First-principles data

NaCdSb (Pnma) was studied in HSE06+D3, where its net spin moment equals 0.00 μ_B/atom.